hybrid DFT (HSE06) gives CuAgIn4Sb2Se4 in C222 (remark: doubtful: it includes the strain energy of another functional's geometry) an excess enthalpy over a mechanical mixture of I-4m2 CuIn2SbSe2 and I-4m2 AgIn2SbSe2 of -0.409 meV per atom.